Calculations on 1.5×10²¹ cm⁻³ Pb-doped Si3Ge (P-4m2 host, Ge-site dopant fraction 12.5%) (ordered alloy, periodic array of neutral dopants, at the undoped r2SCAN lattice, no spin-orbit coupling) with DFT (r2SCAN) (remark: not checked against measurements) yield an EC at 0.33 of ΓZ minus E_CBM (undoped host) of 0.189 eV and a Δ(E_valley − E_CBM) on doping for the conduction valley at fraction 0.33 from Γ toward Z of 0.097 eV.
With LAK on r2SCAN geometries, we obtain for Si3Ge (P-4m2) with Ga on 0.521% of the Si sites (1.9×10²⁰ cm⁻³) (ordered alloy, periodic array of neutral dopants, site beside 2 Si and 2 Ge, at the undoped r2SCAN lattice, site symmetry mm2, no spin-orbit coupling) (remark: not checked against measurements; another form is close in energy, and other methods may prefer it) an EC at 0.33 of ΓZ minus E_CBM (undoped host) of 0.156 eV and a Δ(E_valley − E_CBM) on doping for the conduction valley at fraction 0.33 from Γ toward Z of 0.001 eV.